Calculated properties

## WTi2VO8 (space group C222), uniaxially strained by +3.6% along [010], zero transverse strain
PBEsol results
average nearest-neighbor distance: 1.932 Å
minimum first-shell coordination distance d_min of V: 1.991 Å
distance from V to its farthest first-shell neighbor: 2.004 Å

## MgCdZn4O6 (space group P2/m)
PBE results
remark: doubtful
reciprocal of the direction-averaged inverse hole effective mass: 0.725 m_0

## Si5C7 (space group Amm2), P = 2 GPa
rev-vdW-DF2 results
lattice constant a: 6.441 Å
unit-cell parameter b: 2.823 Å
c-axis lattice parameter: 16.37 Å
ρ_calc: 2.506 g cm⁻³
average nearest-neighbor distance: 1.666 Å
minimum first-shell coordination distance d_min of C: 1.437 Å

## Li2AuSb (space group F-43m), uniaxially strained by +2.4% along [111], zero transverse strain
revPBE results
density of states N(E) averaged over approximately EF ± 0.2 eV: 0.078 states/eV per atom

## WMoN2 (space group Amm2)
LAK results
density of states N(E) averaged over approximately EF ± 0.4 eV: 0.491 states/eV per atom

## Ag2PbSnS4 (space group C2/m)
PET-OMat-S (machine-learned potential) results
B0: 59 GPa

## LaLuTi2O6 (space group I-42m)
SevenNet-0 (machine-learned potential) results
volume per atom: 11.9 Å³ per atom

## KRbMn2O3 (space group R-3m)
PBEsol results
remark: not the ground state
density of states N(E) averaged over approximately EF ± 0.2 eV: 0.527 states/eV per atom
spin polarization near EF: -11.04 %
highest spin magnetic moment among all atomic sites: 3.609 Bohr magnetons